Simulation summary

CsBrF2 (space group Pnnm), under biaxial strain of +1.5% in the (010) plane
functional: SevenNet-0 (machine-learned potential)
remark: doubtful: it relaxed to a cell whose proportions differ from the given one's by over 8%
mean atomic volume: 29.7 A^3/atom

ordered Sn0.5Si0.5HfO4 (space group C2/m)
functional: DFT-r2SCAN
conduction-band effective mass: 0.42 m0

CoPdNi2N (space group P4/mmm)
functional: DFT-HSE06
density of states N(E) averaged over approximately E_F ± 0.2 eV: 0.107 states/eV per atom
spin polarization around the Fermi energy: -44.45 %
largest on-site spin moment: 2.435 μB

Y2Pt2Ag (space group Immm)
functional: r2SCAN+rVV10
mean atomic volume: 21.0 A^3/atom

GaGeSb (space group R-3m)
functional: DFT-HSE06
ΔH_f: -0.07 eV atom⁻¹

MgCd2AsClI2 (space group Pm)
functional: DFT-PBEsol
remark: doubtful
⟨ε_∞⟩: 5.316
direction-averaged n(0): 2.306

TiVAl2 (space group P4/mmm)
functional: DFT-HSE06
density of states N(E) averaged over approximately E_F ± 0.2 eV: 0.483 states/eV per atom
mean Fermi velocity ⟨v_F⟩: 3.758 10⁵ m/s

BaMg2Ag4 (space group I4/mmm)
functional: PET-OMAD-S (machine-learned potential)
minimum optical phonon frequency ω_min at the Γ point (imaginary modes negative): 62.94 cm^-1

Ca2LaFeO6 (space group Fm-3m)
functional: DFT-r2SCAN
remark: not the ground state
magnetization M: 0.30 μB per atom

B1 NaBr
functional: DFT-PBEsol
conduction-band effective mass: 0.31 m0

Y2HfIn2 (space group Immm)
functional: AM05
remark: doubtful: it includes the strain energy of another functional's geometry
ΔH_f: -0.25 eV atom⁻¹

TaNbWMo (space group F-43m)
functional: DFT-HSE06
remark: doubtful: it includes the strain energy of another functional's geometry
ΔH_f: -0.11 eV atom⁻¹